Calculated properties

Compound; Symmetry; System; Functional; Remark; Result
InAlAsSb; P-4m2; neutral vacancy on the arsenic sublattice (VAs), simulation box of 32 atoms; PBEsol+D3(BJ); -; computed electronic gap between occupied and empty levels 0.000 eV
Ca2Pd3Bi; R-3m; neutral hydrogen interstitial defect (H(i)), 24-atom host supercell, chemical potentials taken from the elemental phases; PET-OMat-S (machine-learned potential); -; defect formation enthalpy ΔHf -0.11 eV
NiCo2Te4; I41/amd; neutral vacancy on the cobalt sublattice (VCo), simulation box of 28 atoms; r2SCAN meta-GGA; -; D(E) averaged from about 0.4 eV below to about 0.4 eV above EF 0.498 states/eV per atom
Zr3Ni; Cmcm; copper on the nickel site (CuNi), substituted fraction x = 1/6; GGA-PBEsol; -; D(E) averaged from about 0.4 eV below to about 0.4 eV above EF 1.068 states/eV per atom
Ag2In2SeTe3; C2; -; GGA-PBEsol; -; computed electronic gap between occupied and empty levels 0.000 eV
Ir7Zn; Fm-3m; neutral C interstitial, 32-atom cell; rev-vdW-DF2; doubtful; D(E) averaged from about 0.4 eV below to about 0.4 eV above EF 0.775 states/eV per atom
Hf2ZrRhAu2Al3 (010); Amm2; t_film = 17.4 Å; MACE-MPA-0 (machine-learned potential); -; surface energy 1.70 J m-2
Ca3MgIn (001); Cmcm; t_film = 10.9 Å; HSE12s; doubtful: it includes the strain energy of another functional's geometry; surface energy 0.59 J m-2
MAX-phase Mo2GaC; -; sodium on the molybdenum site (NaMo), substituted fraction x = 1/16; PET-OMat-S (machine-learned potential); -; energy of substitution 1.41 eV
CaYAuSn; F-43m; -; GGA-PBEsol; -; "D(E) averaged from about 0.2 eV below to about 0.2 eV above EF 0.411 states/eV per atom; avg. Fermi velocity vF 4.803 10⁵ m/s"
Rh3In4; R-3m; (10-11) surface, 11.5 Å film; r2SCAN+SOC; doubtful: it includes the strain energy of another functional's geometry; surface energy 1.39 J m-2
Ti2Ag; I4/mmm; rhenium on the titanium site (ReTi), substituted fraction x = 1/18; r2SCAN+SOC; -; D(E) averaged from about 0.4 eV below to about 0.4 eV above EF 0.835 states/eV per atom
KScRu2O6; Imm2; (100) surface, 5.6 Å film; r2SCAN meta-GGA; -; maximum spin magnetic moment on a single atom 1.105 μB
TiMo2; -; (110) film, film thickness ~11 Å; HSE12s+SOC; -; computed bandgap energy 0.00 eV
Rb4O8ICl3; Imm2; -; MACE-MPA-0 (machine-learned potential); -; "transverse sound velocity vt of the polycrystalline aggregate 1.628 km s⁻¹; Debye temperature ΘD from the average sound velocity 191.8 K"
LaNiGe; P4/nmm; -; r2SCAN meta-GGA; -; "a 4.272 angstrom; lattice parameter c 6.881 angstrom"